DFT results

- Ge2HfSiN4O2 in P1: DFT (PBE) directionally averaged hole effective mass (harmonic mean) 3.836 mₑ
- GeSi5C6 in P3m1, keeping the SnSi5C6 lattice: optB86b-vdW directionally averaged hole effective mass (harmonic mean) 0.587 mₑ